According to optB88-vdW//rev-vdW-DF2, surface decomposition of AlCl4* to AlCl3* + Cl* on the Al termination of θ-CuAl2(001) (remark: this method puts whole depositions too far uphill) has a reaction energy with each species adsorbed separately of -0.09 eV.
According to ωB97M-V//PBE0-D3(BJ), the gas-phase reaction SiH3(NsBu2) → SiH2 + HNsBu2 (remark: not checked against measurements) has a one-step enthalpic barrier at 298 K of 274.0 kJ mol⁻¹, a one-step free-energy barrier, ΔG‡, at T = 298 K and p = 1 bar of 276 kJ mol⁻¹, a one-step free-energy barrier, ΔG‡, at T = 500 K and p = 1 bar of 277 kJ mol⁻¹ and a one-step free-energy barrier, ΔG‡, at T = 700 K and p = 1 bar of 278 kJ mol⁻¹.
According to DD-r²SCAN, substitutional P on the O site in baddeleyite-type hafnium dioxide (lowest formation energy configuration for each q) (remark: not checked against measurements) has a (+1/-1) charge transition level above the VBM of 3.91 eV, a pressure derivative of the (+1/-1) level position above the valence-band maximum of -6 meV/GPa and a linear pressure coefficient of E_CBM − ε(+1/-1) of 14 meV/GPa.
According to r²SCAN+rVV10//rev-vdW-DF2, C2H6 adsorbed on Ru(0001) with an O precoverage of 11.8 nm⁻² (simulation cell of 1.02 nm² in the surface plane) (remark: the same calculation in rev-vdW-DF2 missed its lab check on clean surfaces) has a ΔE_ads (negative for stable adsorption) of -0.29 eV and a ΔE_ads relative to the clean surface (positive = weaker adsorption) of 0.09 eV.
According to LAK on r²SCAN geometries, an O atom (bonded to 1 In and 3 Zn; 3.04 Å from the defect) at interstitial H (charge +1; as a hydroxyl; nearest metals Ga at 2.4 Å, Zn at 2.4 Å, Zn at 2.6 Å, Zn at 2.9 Å and Zn at 3.2 Å) in InGaZnO4 (amorphous, quench rate = 270 K/ps) (remark: such values missed their lab check; a learned potential made the glass) has an electric quadrupole coupling constant C_Q of the O-17 nucleus of 1.07 MHz.
At the PBEsol on HSE06 geometries level, a N-vacancy complex (N_Si–V_Si) in elemental silicon (Si) (charge 0, spin 1/2, about Cs symmetry, nucleus: Si with 4 Si at 2.35 to 2.36 Å, 5.88 Å from the atom with the most spin) shows a Voronoi spin population of the atom of 0.015 electrons.
At the LAK level, Zr2Ga3 intermetallic (Fdd2, orthorhombic) (r2SCAN-relaxed structure, c < a < b) shows a ballistic conductance per unit area across the (001) plane of 0.483 ×10¹⁵ S/m², a ballistic conductance per unit area across the (100) plane of 0.345 ×10¹⁵ S/m², a ballistic conductance per unit area across the (010) plane of 0.317 ×10¹⁵ S/m², a ballistic conductance per unit area across the (110) plane of 0.343 ×10¹⁵ S/m², a ballistic conductance per unit area across the (101) plane of 0.449 ×10¹⁵ S/m² and a ballistic conductance per unit area across the (011) plane of 0.464 ×10¹⁵ S/m².
At the PBEsol + Landauer transport level, chlorine incorporated on the aluminum sublattice at the Σ5 (310) symmetric tilt grain boundary about [001] in CsCl-type NiAl (with 3.86 solute atoms per square nanometre) (remark: the same calculation in r2SCAN missed its lab check on pure metals' clean boundaries; the solute changed the boundary's structure; may not be converged) shows a ΔγGB (specific resistance change from the clean GB) of 0.861 fΩ m², an ASR (area-specific resistance) of 1.42 fΩ m², a 1 − T̄ (T̄ = mean electron transmission probability) of 58.7 % and a Landauer conductance per unit area of 0.4146 ×10¹⁵ S/m².
At the rev-vdW-DF2 level, CH* on Co/Si-terminated CoSi2(110) (simulation cell of 1.21 nm² in the surface plane) (remark: not checked against measurements) shows an E_form per adsorbate (mean, 0.8 nm⁻², reference states CH4(g), H2(g)) of 1.05 eV, an E_form per adsorbate (mean, 2.5 nm⁻², reference states CH4(g), H2(g)) of 1.24 eV and an E_form per adsorbate (mean, 4.9 nm⁻², reference states CH4(g), H2(g)) of 1.29 eV.
According to HSE06 on r²SCAN+rVV10 geometries, an antiparallel bilayer of SnSe2 in AbC AcB stacking (under a vertical pressure of 1 GPa, sites lettered from the bottom, anions in capitals) (remark: not checked against measurements) has a calculated band gap of 1.31 eV.
At the r²SCAN molecular dynamics level, the recoil ejection of Al from the surface of adsorbate-free Al(111) (kick along the outward normal to the Al atom, which has 9 Al-Al bonds to the surface and is outermost, 0.83 nm² cell at 0 K) (remark: not checked against measurements) shows an estimated asymptotic outward kinetic energy of Al for an initial recoil energy of 4.55 eV of 0.15 eV and an estimated asymptotic outward kinetic energy of Al for an initial recoil energy of 6.174 eV of 1.84 eV.
According to r2SCAN, an O atom (bonded to 2 In and 1 Ga; 3.05 Å from the defect) at an O vacancy (charge +2; the missing O was bonded to 2 In and 1 Ga; nearest metals In at 2.1 Å, In at 2.2 Å, Ga at 2.2 Å, In at 3.2 Å and In at 3.9 Å) in amorphous In-Ga-Zn-O (In:Ga:Zn = 4:1:1) (remark: not checked against measurements; a learned potential made the glass; without the cell's charged background, about 0.2 eV higher per unit of positive charge; with the core hole its sign may differ) has an initial-state O 1s binding energy relative to the average for oxygen in the defect-free film of -0.01 eV and an initial-state chemical shift of the O 1s XPS binding energy from the same atom's defect-free value of 0.27 eV.
According to r²SCAN+rVV10, one NH3 molecule in amorphous SiO2 (low density) (most stable site in a single supercell, center 2.4 Å from the nearest unperturbed host atom, shortest guest–host distance d(N–Si) = 2.03 Å, static) (remark: the glass is a bond-switching model) has a 7th highest harmonic vibrational wavenumber of the guest in the rigid glass of 740 cm⁻¹, a 8th highest harmonic vibrational wavenumber of the guest in the rigid glass of 730 cm⁻¹, a 9th highest harmonic vibrational wavenumber of the guest in the rigid glass of 370 cm⁻¹, a 10th highest harmonic vibrational wavenumber of the guest in the rigid glass of 220 cm⁻¹, a 11th highest harmonic vibrational wavenumber of the guest in the rigid glass of 210 cm⁻¹ and a 12th highest harmonic vibrational wavenumber of the guest in the rigid glass of 180 cm⁻¹.
According to HSE06, an O atom (bonded to 3 Al at 1.74 to 1.94 Å; 1.3 Å into the amorphous Al2SiO5 from the interface at the N face (000-1) of GaN) in a stack of Al2SiO5 film on the GaN(0001) substrate (remark: one small model of the interface) has a ground-state O partial charge from intrinsic atomic orbitals of -0.90 e.
At the optB88-vdW on rev-vdW-DF2 geometries level, an ordered monolayer of the phosphonic acid C2H7O3P (R-PO(OH)2 → RPO3H* + ½ H2, R = ethyl) on pristine TiN(100) (remark: this kind of calculation missed its lab check) shows a surface density that minimises the energy per adsorbed molecule (3.2, 3.74 and 4.48 compared) of 3.20 molecules/nm².
According to PBEsol ΔSCF on r²SCAN+rVV10 geometries, a surface Zr atom (bonded to 6 O, and to N of the adsorbate; 0.8 Å below the adsorbate-free surface's top heavy atom) beside intact adsorbed SiMe2(NMe2)2 on bare monoclinic ZrO2(-111) (coverage 0.75 per nm²) (remark: its lab check passed, but had no case like this; its calibration, in a metal, may not carry over; less sure for a transition metal in a compound) has a Zr 3d5/2 core-level binding energy (CLBE, from the surface's pre-adsorption vacuum level, aligned to one measured peak) of 186.28 eV.